First-principles data

compound, symmetry, functional, result
UAmS3, Pnma, r²SCAN, first-neighbor distance r(U–S) 2.77 angstrom; first-neighbor distance r(Am–S) 2.82 angstrom
Ti4NiRh, P4/mmm, r²SCAN, first-neighbor distance r(Ti–Ni) 2.61 angstrom; first-neighbor distance r(Ti–Rh) 2.67 angstrom
Mg3Au, P-3c1, r²SCAN, first-neighbor distance r(Mg–Au) 2.72 angstrom
Rb2CuI2Cl2, Cmce, r2SCAN+rVV10, first-neighbor distance r(Cu–Cl) 2.25 angstrom; first-neighbor distance r(Cu–I) 2.75 angstrom; first-neighbor distance r(Rb–Cl) 3.37 angstrom
ScPd6In5, Cmmm, r²SCAN, first-neighbor distance r(Pd–In) 2.80 angstrom; first-neighbor distance r(Sc–Pd) 2.82 angstrom
Cs2ScPaTe4, P2/m, r2SCAN+rVV10, first-neighbor distance r(Sc–Te) 3.00 angstrom; first-neighbor distance r(Pa–Te) 3.12 angstrom; first-neighbor distance r(Cs–Te) 3.69 angstrom
AgSbTe, C2/m, r2SCAN+rVV10, nearest-neighbour spacing d(Ag–Ag) 2.76 angstrom; first-neighbor distance r(Ag–Te) 2.76 angstrom; first-neighbor distance r(Sb–Te) 2.88 angstrom
LiScC, F-43m, r²SCAN, first-neighbor distance r(Li–C) 2.30 angstrom; first-neighbor distance r(Sc–C) 2.30 angstrom
EuCdB5O10, P2_1/c, r²SCAN, first-neighbor distance r(B–O) 1.36 angstrom; first-neighbor distance r(Cd–O) 2.21 angstrom; first-neighbor distance r(Eu–O) 2.37 angstrom
Mg2Pd3Zn2, Cmmm, r²SCAN, nearest-neighbour spacing d(Zn–Zn) 2.60 angstrom; first-neighbor distance r(Pd–Zn) 2.62 angstrom; first-neighbor distance r(Mg–Pd) 2.73 angstrom
C24H12B2N4O4, P-1, r2SCAN+rVV10, first-neighbor distance r(C–H) 1.08 angstrom; first-neighbor distance r(C–N) 1.16 angstrom; nearest-neighbour spacing d(C–C) 1.35 angstrom; first-neighbor distance r(C–O) 1.37 angstrom; first-neighbor distance r(B–O) 1.39 angstrom
Pb2LaF11, Ibam, r²SCAN, first-neighbor distance r(Pb–F) 2.09 angstrom; first-neighbor distance r(La–F) 2.42 angstrom
SrV2SbO8, C2/m, r2SCAN+U, first-neighbor distance r(V–O) 1.65 angstrom; first-neighbor distance r(Sb–O) 2.02 angstrom; first-neighbor distance r(Sr–O) 2.57 angstrom
RaSr2OsO6(O2), P2/m, r²SCAN, nearest-neighbour spacing d(O–O) 1.47 angstrom; first-neighbor distance r(Os–O) 1.85 angstrom; first-neighbor distance r(Sr–O) 2.49 angstrom; first-neighbor distance r(Ra–O) 2.84 angstrom
Rb4Ce3BiTe8, R-3m, r2SCAN+rVV10, first-neighbor distance r(Bi–Te) 3.18 angstrom; first-neighbor distance r(Ce–Te) 3.21 angstrom; first-neighbor distance r(Rb–Te) 3.64 angstrom
NaLi2(CO3)2, P-1, r²SCAN, first-neighbor distance r(C–O) 1.27 angstrom; first-neighbor distance r(Li–O) 1.91 angstrom; first-neighbor distance r(Na–O) 2.36 angstrom
Ti6V2Mo, P-1, r²SCAN, first-neighbor distance r(Ti–Mo) 2.54 angstrom; nearest-neighbour spacing d(V–V) 2.64 angstrom; first-neighbor distance r(Ti–V) 2.66 angstrom
C9H6O2, P-1, r2SCAN+rVV10, first-neighbor distance r(H–O) 1.01 angstrom; first-neighbor distance r(C–H) 1.07 angstrom; nearest-neighbour spacing d(C–C) 1.21 angstrom; first-neighbor distance r(C–O) 1.24 angstrom
MnPd3O8, R-3m, r²SCAN, first-neighbor distance r(Mn–O) 1.90 angstrom; first-neighbor distance r(Pd–O) 2.01 angstrom
Li8N2Po, I4_1md, r²SCAN, first-neighbor distance r(Li–N) 2.00 angstrom; first-neighbor distance r(Li–Po) 2.81 angstrom
RbPtWO6, Imma, r²SCAN, first-neighbor distance r(W–O) 1.89 angstrom; first-neighbor distance r(Pt–O) 1.93 angstrom; first-neighbor distance r(Rb–O) 3.04 angstrom
RbTl2PuF6, P2_1/c, r²SCAN, first-neighbor distance r(Pu–F) 2.28 angstrom; first-neighbor distance r(Tl–F) 2.69 angstrom; first-neighbor distance r(Rb–F) 2.77 angstrom
Ta3RhPt2, P4/mmm, r²SCAN, first-neighbor distance r(Ta–Rh) 2.77 angstrom; nearest-neighbour spacing d(Pt–Pt) 2.81 angstrom; nearest-neighbour spacing d(Ta–Ta) 2.81 angstrom
La3FeGa3Ge2, P-62m, r²SCAN, first-neighbor distance r(Fe–Ga) 2.70 angstrom; first-neighbor distance r(La–Fe) 2.94 angstrom; first-neighbor distance r(Ga–Ge) 2.95 angstrom
Li8CrS6, P6_3cm, r²SCAN, first-neighbor distance r(Cr–S) 2.17 angstrom; first-neighbor distance r(Li–S) 2.42 angstrom
Y2Bi2O7, Fd-3m, r²SCAN, first-neighbor distance r(Bi–O) 2.21 angstrom; first-neighbor distance r(Y–O) 2.34 angstrom
Ca2SiS4, Ama2, r²SCAN, first-neighbor distance r(Si–S) 2.12 angstrom; first-neighbor distance r(Ca–S) 2.71 angstrom
YSc6Se8, Fm-3m, r²SCAN, first-neighbor distance r(Sc–Se) 2.73 angstrom; first-neighbor distance r(Y–Se) 2.83 angstrom
MnFeIrAl, F-43m, r²SCAN, first-neighbor distance r(Fe–Al) 2.58 angstrom; first-neighbor distance r(Mn–Fe) 2.58 angstrom; first-neighbor distance r(Mn–Ir) 2.58 angstrom
Y2SnTe, I4_1/amd, r2SCAN+rVV10, first-neighbor distance r(Y–Sn) 3.04 angstrom; first-neighbor distance r(Y–Te) 3.09 angstrom
Zr4RhCu, I422, r²SCAN, first-neighbor distance r(Rh–Cu) 2.66 angstrom; first-neighbor distance r(Zr–Rh) 2.81 angstrom
YTiSb, P4/nmm, r²SCAN, first-neighbor distance r(Ti–Sb) 2.89 angstrom; first-neighbor distance r(Y–Sb) 3.08 angstrom